First-principles data

When Mg on In's site with added H near the interface of amorphous HfO2 on amorphous In2O3 (3.0 Å into the amorphous In2O3 from interface 1) is calculated with HSE06 (remark: one site in one model; the glass itself may hold the carrier; its depth differs with its charge; this method missed its lab check), the (+2/0) charge transition level above the VBM of amorphous In2O3 is 1.35 eV.